Formula & Symmetry & Case & Theory & Remark & Direction-averaged hole mass mh (harmonic mean) [mₑ] \\
\hline
BaTeF6 & Fdd2, #43 & +1% [010] uniaxial strain & r²SCAN & doubtful & 4.621 \\
YInGa2O6 & Cm & +2.4% uniaxial strain along [100], other dimensions held & GGA-PBE & doubtful & 1.597 \\